DFT results

When ordered Ti0.5Zr0.5O2 in Pc, #7 is calculated with DFT (PBE), the mean Ti-site bond distance (CN = 7) is 2.151 Å.

We ran DFT (PBEsol) on baddeleyite-type TiO2 and found that its mean Ti-site bond distance (CN = 7) is 2.017 Å.